Simulation summary

β-copper thiocyanate (space group R3m), (11-20) facet
functional: DFT-r2SCAN
surface energy σ: 0.12 J m-2

tetragonal dysprosium iridium silicide (DyIr2Si2) (space group I4/mmm), (105) facet
functional: DFT-r2SCAN
surface energy σ: 1.92 J m-2

CaGa2S4 (space group P21/c), (100) surface
functional: DFT-r2SCAN
surface energy σ: 0.47 J m-2

hexagonal intermetallic Y5Pt3 (space group P63/mcm), (11-22) facet
functional: DFT-r2SCAN
surface energy σ: 1.01 J m-2

orthorhombic zirconium tin oxide (ZrSnO4) (space group Cmmm), (010) facet
functional: r2SCAN+rVV10
surface energy σ: 1.52 J m-2

trigonal thallous selenide (Tl2Se) (space group P-3m1), (01-11) facet
functional: DFT-r2SCAN
remark: perhaps lowered by a distortion
surface energy σ: 0.13 J m-2

chalcopyrite BeSnP2, (100) facet
functional: DFT-r2SCAN
surface energy σ: 0.99 J m-2

SiAsN3 (space group P21), (111) surface
functional: DFT-r2SCAN
remark: may be polar
surface energy σ: 1.64 J m-2

bct tin (space group I4/mmm), (001) facet
functional: DFT-r2SCAN
surface energy σ: 0.10 J m-2
experiment: Sn (I41/amd): mean surface energy 0.673 J/m² (at melting point, in vacuum, zero creep)

hexagonal chromium(III) iodide (CrI3) (space group P63/mcm), (11-20) facet
functional: r2SCAN+U+rVV10
surface energy σ: 0.14 J m-2

monoclinic Ag2CdSiSeS3 (space group Cm), (111) facet
functional: DFT-r2SCAN
surface energy σ: 0.40 J m-2

orthorhombic intermetallic NaHgIn (space group Pnma), (111) facet
functional: DFT-r2SCAN
surface energy σ: 0.48 J m-2